Computed values

Within HSE06 on r2SCAN geometries, InSb [F-43m] (in tension along [100], other stresses relaxed) (remark: on a coarse k-mesh that may miss the band edges) is found to have a bandgap at the r2SCAN peak stress of 0.00 eV.

Within transition-state theory on rev-vdW-DF2//r2SCAN+rVV10, the reaction O-H* + AlMe3 → O-AlMe2* + CH4 (AlMe3 = trimethylaluminium) on amorphous SiO2 with 4.1 OH/nm² (1.45 nm² cell, gas at 10 Pa) (remark: this method missed its lab check on sticking probabilities; one patch of a glass that a learned potential made; the slab has a lower form) is found to have a log10 of the net rate per site in s⁻¹ at 150 °C, ignoring competing reactions of 4.5, a log10 of the net rate per site in s⁻¹ at 250 °C, ignoring competing reactions of 4.4, a log10 of the net rate per site in s⁻¹ at 350 °C, ignoring competing reactions of 4.4 and a log10 of the net rate per site in s⁻¹ at 450 °C, ignoring competing reactions of 4.2.

The reaction SiH3* + H* → SiH2* + H2(g) (elimination from an adsorbed fragment; the group's H leaves with the other site's H) at the two atoms of one dimer (Si-SiH3 and Si-H) on otherwise H-covered Si(001)-2×1 (2.36 nm² cell) was studied in RPBE//r2SCAN+rVV10 (remark: not checked against measurements), where its activation energy barrier (Ea) equals 2.62 eV and its maximum uphill energy along the full pathway through desorption, from any state to any later one equals 2.62 eV.

WCl6(ads) on clean Mo(110) (coverage 0.89 per nm², intact) was studied in rev-vdW-DF2 (remark: at best metastable, as a reacted form is lower in r2SCAN+rVV10), where its shortest Cl-Mo bond length between adsorbate and surface equals 2.48 angstrom.

Octylphosphonic acid adsorbed on clean (110) surface of tungsten (1.48 nm² cell, gas at 10 Pa) was studied in transition-state theory on optB88-vdW//r2SCAN+rVV10 (remark: not checked against measurements; crowded by its periodic images), where its log10(θ) at adsorption-desorption equilibrium for the intact molecule, 250 °C, reactions ignored equals 0.0.

Within ωB97M-V//ωB97X-D3(BJ), the gas-phase dissociation SnCl4(py)⁻ → SnCl4⁻ + pyridine (py: pyridine) (remark: not checked against measurements) is found to have a dissociation energy at 0 K of 0.28 eV.

Within ωB97M-V/SMD//B3LYP-D4 with no outer waters, the aqueous equilibrium [Ce(H2O)9]⁴⁺ + C4H4O6²⁻ ⇌ [Ce(C4H4O6)(H2O)6]²⁺ + 3 H2O (ligand, in any protonation state: L-tartrate) (remark: this method missed its lab check; the method's mean absolute error on like measurements is 8.1 log units) is found to have a base-10 logarithm of the binding constant K at 25 °C of 24.6 and a standard free energy of reaction (ΔG°_r, 25 °C) of -140.3 kJ mol⁻¹.

Within one-shot HSE06 on r2SCAN+rVV10 orbitals and geometries, a free-standing (111) film of 5 cation layers cut from polar orthorhombic (Pca21) HfO2 (polar axis c, with 3 H2O taken up on each face per 45 Å² cell) (remark: not checked against measurements; sensitive to the arrangement of H) is found to have an IP − IP_bare (each from the bulk valence band edge and averaged over both faces) of -0.83 eV.

The reaction Si-N + CH3OH → Si-OCH3 + H-N of one molecule with one Si-N bond in hydrogenated amorphous silicon carbonitride (SiCN:H) with 39% H (modelled as Si36N22C28H54) (at one 1.79 Å bond picked for a low product, with the attacked Si bonded to 4 N, and the leaving N to 3 Si at angles of 112° and 127° to the bond) was studied in transition-state theory on r2SCAN+rVV10 (remark: not checked against measurements; the glass is a bond-switching model; no tunnelling or back reaction), where its base-10 logarithm of the ZPE-inclusive rate prefactor in s⁻¹ at 25 °C equals 12.0, its decadic logarithm of the rate coefficient in s⁻¹ for a molecule in the site neighbouring the bond at 400 °C equals -17.6, its log₁₀ k_eff (effective rate per bond in s⁻¹, equilibrium with 1 bar gas, 400 °C) equals -21.0, its base-10 logarithm of the ZPE-inclusive rate prefactor in s⁻¹ at 400 °C equals 10.9, its decadic logarithm of the rate coefficient in s⁻¹ for a molecule in the site neighbouring the bond at 900 °C equals -5.8 and its log₁₀ k_eff (effective rate per bond in s⁻¹, equilibrium with 1 bar gas, 900 °C) equals -10.5.

Within HSE06, Co interstitial migration in AlN (path: the lowest for long-range travel within one plane, charge +1) (remark: the supercell may bias an open shell's anisotropy; not checked against measurements) is found to have a minimum eigenvalue of ΔPij = Pij(saddle) − ⟨Pij(ground state)⟩, averaged over orientations, P being the elastic dipole tensor (positive for expansion) of 2.2 eV, a ΔP2 (ΔP1 ≤ ΔP2 ≤ ΔP3), principal values of the saddle-point elastic dipole minus the orientation-averaged ground-state dipole, positive = expansive of 3.7 eV and a maximum eigenvalue of the elastic dipole difference P_saddle − ⟨Pgs⟩, with ⟨ ⟩ the average over orientations (positive = expansive) of 18.4 eV.

Within rev-vdW-DF2, WF6 adsorbed on Co(0001) bearing a monolayer H overlayer in fcc hollows (coverage 1.19 per nm², intact) (remark: not checked against measurements) is found to have a binding energy to the surface (negative if bound) of -0.28 eV.

Within r2SCAN, an O atom (bonded to 2 In and 2 Zn; 3.85 Å from the defect) at interstitial H (charge -1; as a hydroxyl; nearest metals Ga at 2.3 Å, In at 2.4 Å, In at 2.6 Å, Zn at 2.7 Å and In at 2.7 Å) in amorphous In-Ga-Zn oxide (In:Ga:Zn = 4:1:1) (remark: such values missed their lab check; a learned potential made the glass; metals trap two of the electrons, and in HSE06 such forms are almost never as stable as charge +1) is found to have a ¹⁷O NMR quadrupolar coupling parameter C_Q of 1.85 MHz and an electric field gradient asymmetry parameter of 0.56.